We ran HSE06@PBE on GaAl<sub>2</sub>P<sub>2</sub>As(11-20) surface (space group P3m1, #156) (5.9 Å thick layer) and found that its ionization potential is 5.91 eV.
We ran GGA-PBE on zincblende mercuric telluride(1 1 0) surface (9.2 Å thick layer) and found that its ionization potential is 4.52 eV. Experiment gives HgTe (F-43m) an ionisation energy of 5.5 eV (photoelectric threshold).
When a sheet of BiInSb<sub>4</sub>Se<sub>6</sub>Te<sub>3</sub> is calculated with GGA-PBEsol (remark: doubtful), the ionization potential is 5.37 eV.
When a sheet of In2SbI (space group P63mc) (1 layer) is calculated with DFT-LDA (remark: doubtful), the ionization potential is 4.90 eV.
When a sheet of In5GaTe3Se3 is calculated with GGA-PBEsol, the ionization potential is 5.62 eV.
When HgCdSeTe(11-20) surface (space group P3m1, #156) (9.1 Å thick layer) is calculated with r²SCAN, the ionization potential is 5.63 eV.
When In<sub>5</sub>P<sub>3</sub>Bi<sub>2</sub>(1 0 0) surface (space group I-4m2, #119) (8.8 Å thick layer) is calculated with GGA-PBEsol, the ionization potential is 4.32 eV.
When chalcopyrite-type LiPN<sub>2</sub>(1 1 0) surface (6.4 Å thick layer) is calculated with GGA-PBE, the ionization potential is 5.95 eV.
When a sheet of Mo3SSe5 (space group Cm) (1 layer) is calculated with HSE06@PBE (remark: doubtful), the ionization potential is 5.35 eV.
We ran PBE+D3 on the (11-20) surface of Ga2CO (space group P3m1) (6.6 Å film) and found that its ionization potential is 5.14 eV.
We ran HSE on hexagonal-diamond germanium(10-10) surface (space group P6<sub>3</sub>/mmc, #194) (10.4 Å film with H-terminated surfaces) and found that its ionization potential is 4.68 eV.
When Sb substituting for Pt (site 1 of 3) in a sheet of Pt4SSe7 (1 in 8) is calculated with HSE (remark: doubtful), the ionization potential is 5.00 eV.